Task: estimate the r²SCAN result for ZrTaSi in P-62m.
Answer: formation energy -0.69 eV per atom

Q: What does PBEsol give for rubidium potassium gold arsenide (RbK4AuAs2) in R-3m?
A: The shear modulus (Hill average) is 7.51 GPa, the Young's modulus (Hill average) is 19.99 GPa, the elastic constant C11 is 36.14 GPa, the elastic constant C12 is 16.06 GPa and the elastic constant C13 is 6.94 GPa.

Task: estimate the HSE06 result for β-HfMo2O8 in C2/c (+2% biaxial strain in the (001) plane).
Answer: lowest optical phonon at the zone centre (negative if imaginary) 64.18 cm⁻¹

Q: What does PBEsol give for Cd2Mn2SeTe3 in P3m1 (remark: not the ground state; doubtful: the gap is so narrow that the bands may be inverted)?
A: The mean electron effective mass is 0.05 electron masses.

Q: What does HSEsol give for tin oxide (SnO2) in I-4?
A: The theoretical band gap is 4.04 eV.
When SnO2 (phase not stated) is measured, the band gap is 3.5 eV (before swift heavy ion irradiation).

Task: estimate the r²SCAN result for the Zr-Sc-Fe-Pd compound Zr3ScFe2Pd2 in I4mm.
Answer: density 7.672 g/cm³, mean distance to the nearest neighbour 2.788 Å, lattice constant a 4.617 Å, lattice constant c 13.06 Å, mean distance from Zr to its 13 nearest neighbours 2.981 Å and mean distance from Sc to its 13 nearest neighbours 2.986 Å

Task: estimate the PET-OMAD-S+D3(BJ) (machine-learned potential) result for 2H-SnS2 in P-3m1 (+2.25% shear strain between [0001] and [11-20]) (remark: doubtful: it relaxed to a cell whose proportions differ from the given one's by over 8%).
Answer: lowest optical phonon at the zone centre (negative if imaginary) 207.7 cm⁻¹

Q: What does r²SCAN give for NiGaO3 in P63/mmc (-0.5% biaxial strain in the (11-20) plane)?
A: The lowest optical phonon at the zone centre (negative if imaginary) is 70.61 cm⁻¹.

Task: estimate the r²SCAN+SOC result for hafnium tantalum aluminum carbide (Hf3TaAl2C2) in P3m1.
Answer: density of states within about 0.2 eV of the Fermi level 0.312 states/eV per atom

Task: estimate the r²SCAN result for CsRbLiInH6 in P3m1.
Answer: lowest optical phonon at the zone centre (negative if imaginary) 44.62 cm⁻¹, mean electronic relative permittivity 3.290, long-wavelength refractive index (mean over directions) 1.814 and birefringence (extraordinary less ordinary index) 0.059

Q: What does r²SCAN give for cobalt germanide (CoGe2) in Fm-3m?
A: The lattice constant a is 5.597 Å, the density is 7.736 g/cm³, the mean distance to the nearest neighbour is 2.424 Å and the mean distance from Ge to its 4 nearest neighbours is 2.424 Å.
In experiments on CoGe2 (face-centered orthorhombic), the density is 7.5 g/cm³.

Task: estimate the LDA result for the Pt-In compound PtIn in R-3m.
Answer: volume 16.9 Å³ per atom

Task: estimate the rVV10 result for Zr3S5Te in P3m1 (pressurized to 3 GPa).
Answer: lowest optical phonon at the zone centre (negative if imaginary) 31.19 cm⁻¹

Q: What does optPBE-vdW give for the La-Ti-Co-Ir compound LaTi2CoIr in Cmcm?
A: The volume is 19.1 Å³ per atom.

Q: What does HISS give for Ti2VAg in P42/mmc?
A: The volume is 15.7 Å³ per atom.

Q: What does PBEsol give for the Mo-In compound Mo3In in Cmmm?
A: The density of states within about 0.2 eV of the Fermi level is 0.652 states/eV per atom, the mean Fermi velocity is 4.912 10⁵ m/s, the Drude plasma energy (mean over directions) is 5.639 eV and the resistivity times mean free path, ρλ (mean over directions) is 9.017 10⁻¹⁶ Ω m².

Task: estimate the r²SCAN+SOC result for Cu2PbTe3 in Imm2.
Answer: volume 29.8 Å³ per atom

Q: What does r²SCAN+SOC give for SrHfCu4Al2 in P-6m2 (on the lattice of CaHfCu4Al2)?
A: The density of states within about 0.2 eV of the Fermi level is 0.455 states/eV per atom.

Task: estimate the PBEsol result for the Sr-Ca-Cu compound SrCaCu2 in Amm2.
Answer: formation energy -0.06 eV per atom

Task: estimate the DSH result for Ba2SiS4 in P2_1/m.
Answer: theoretical smallest direct gap 4.987 eV

Q: What does r²SCAN give for barium rhodium vanadium oxide (Ba2RhVO6) in Fm-3m?
A: The density is 7.010 g/cm³, the mean distance to the nearest neighbour is 2.098 Å, the lattice constant a is 7.921 Å and the mean distance from the V site to its 6 nearest neighbours is 1.903 Å.

Task: estimate the Stillinger-Weber (force field) result for Zn4Se3Te in Cm.
Answer: volume 24.3 Å³ per atom

Task: estimate the LDA result for Ga2SeS in R3m (uniaxially strained by +1% along [1-100]).
Answer: volume 22.2 Å³ per atom

Task: estimate the r²SCAN result for the Y-Sc-In compound YSc3In4 in I4/mmm (remark: without LO-TO splitting).
Answer: highest zone-center phonon frequency 236 cm⁻¹

Q: What does SevenNet-0+D3(BJ) (machine-learned potential) give for CuSiO3 in Pmma ((001) plane strained biaxially by -1%) (remark: not the ground state)?
A: The energy relative to the unstrained cell is 1.027 meV/atom and the mean in-plane stress, positive in tension is -1.454 GPa.

Task: estimate the HSE06 result for RbAgInF6 in C2.
Answer: formation energy -2.13 eV per atom

Task: estimate the PBEsol result for the Ni-Pt-Cu-Al compound NiPtCuAl in Pmmm.
Answer: lowest optical phonon at the zone centre (negative if imaginary) 134.8 cm⁻¹

Q: What does PET-OMat-S (machine-learned potential) give for the Ti-Co-Ag compound TiCo4Ag3 in I4/mmm?
A: The volume is 14.0 Å³ per atom.

Task: estimate the B1WC result for InAl2P2Sb in Cm.
Answer: theoretical smallest direct gap 1.836 eV

Q: What does SOGGA11 give for Y4SiGe3O14 in Pm (remark: doubtful)?
A: The hole mass (harmonic mean over directions) is 4.591 m_e.

Q: What does GW (G₀W₀@HSE06) give for Ba6SSe3Te2 in C2/m?
A: The theoretical band gap is 2.95 eV.

Task: estimate the HSE06 result for Mg2CaBN3 in P6_3/mmc ((0001) plane strained biaxially by -1.5%).
Answer: lowest optical phonon at the zone centre (negative if imaginary) 49.61 cm⁻¹